{"compound": "LaCo5 on 6H-SiC(000-1)", "method": "r²SCAN with HSE06 band edges", "remark": "this method failed its lab check", "electron Schottky barrier [eV]": 1.16, "hole Schottky barrier [eV]": 1.74}
{"compound": "Fm-3m CoSi2(111) on F-43m ZnSe(110)", "method": "r²SCAN+rVV10 with HSE06 band edges", "remark": "this method failed a lab check: a barrier's change between two metals on one substrate", "electron Schottky barrier [eV]": 0.73, "hole Schottky barrier [eV]": 1.61}
{"compound": "YZn/3C-SiC (001) contact", "method": "r²SCAN with HSE06 band edges", "remark": "this method failed its lab check", "electron Schottky barrier [eV]": 0.46, "hole Schottky barrier [eV]": 1.76}
{"compound": "Ag(111) on ZnO(11−20) (wurtzite structure)", "method": "r²SCAN+rVV10 with HSE06 band edges", "electron Schottky barrier [eV]": 0.36, "expt.": "Ag on ZnO: Schottky barrier for electrons 0.67 eV (Ag/ZnO/Al diode, ideality factor 3.75)"}
{"compound": "La3S4 on β-Ga2O3(100)", "method": "r²SCAN with HSE06 band edges", "remark": "this method failed its lab check", "electron Schottky barrier [eV]": 0.00, "hole Schottky barrier [eV]": 4.18}
{"compound": "iron germanide/indium phosphide (001) contact", "method": "r²SCAN with HSE06 band edges", "remark": "this method failed a lab check: a barrier's change between two contacts on one III–V crystal; this method failed a lab check: a barrier's change between two nitrides or other such compounds on Si or Ge", "electron Schottky barrier [eV]": 0.38, "hole Schottky barrier [eV]": 0.95}
{"compound": "Sr on CdZnTe2(001)", "method": "r²SCAN with HSE06 band edges", "remark": "this method failed a lab check: a barrier's change between two contacts on one III–V crystal; this method failed a lab check: a barrier's change between two nitrides or other such compounds on Si or Ge", "electron Schottky barrier [eV]": -0.20, "hole Schottky barrier [eV]": 1.68}
{"compound": "Cu₃Al (001) (Pmmn)/SrCaSn (001) (Pnma)", "method": "r²SCAN+rVV10 with HSE06 band edges", "remark": "this method failed a lab check: a barrier's change between two metals on one substrate", "electron Schottky barrier [eV]": 0.63, "hole Schottky barrier [eV]": -0.01}
{"compound": "molybdenum disilicide (001) (I4/mmm)/boron oxide (011̄1) (P3₁21)", "method": "r²SCAN+rVV10 with HSE06 band edges", "remark": "this method failed a lab check: a barrier's change between two metals on one substrate", "electron Schottky barrier [eV]": 3.19, "hole Schottky barrier [eV]": 5.33}
{"compound": "gallium nitride with an amorphous B₀.₇Ba₀.₃O₁.₃₅ overlayer", "method": "r²SCAN with hybrid band edges", "remark": "a learned potential made the glass; this method failed a lab check: barrier for electrons", "electron barrier height [eV]": 2.875}
{"compound": "TiPt₃/silicon (001) contact", "method": "r²SCAN with HSE06 band edges", "remark": "this method failed its lab check", "electron Schottky barrier [eV]": 0.62, "hole Schottky barrier [eV]": 0.50}
{"compound": "tantalum nitride (100) (Fm3̄m)/MgSe₂ (100) (Pa3̄)", "method": "r²SCAN+rVV10 with HSE06 band edges", "remark": "this method failed a lab check: a barrier's change between two metals on one substrate", "electron Schottky barrier [eV]": 1.75, "hole Schottky barrier [eV]": 0.91}
{"compound": "platinum ditelluride (0001) (P3̄m1)/molybdenum diselenide (0001) (P6₃/mmc)", "method": "r²SCAN+rVV10 with HSE06 band edges", "remark": "this method failed a lab check: a barrier's change between two metals on one substrate", "electron Schottky barrier [eV]": 0.53, "hole Schottky barrier [eV]": 0.87}
{"compound": "trichromium silicide/silicon (001) contact, with interfacial In", "method": "r²SCAN with HSE06 band edges", "remark": "this method failed its lab check", "electron Schottky barrier [eV]": 0.53, "hole Schottky barrier [eV]": 0.59}
{"compound": "lanthanum monotelluride (100) (Fm3̄m)/Ag₂ZnSiS₄ (010) (Pc)", "method": "r²SCAN+rVV10 with HSE06 band edges", "remark": "this method failed a lab check: a barrier's change between two metals on one substrate", "electron Schottky barrier [eV]": 0.43, "hole Schottky barrier [eV]": 2.55}
{"compound": "Cmcm HfGe2(010) on Pnma Cs2S(100)", "method": "r²SCAN+rVV10 with HSE06 band edges", "remark": "this method failed a lab check: a barrier's change between two metals on one substrate", "electron Schottky barrier [eV]": 2.80, "hole Schottky barrier [eV]": 0.42}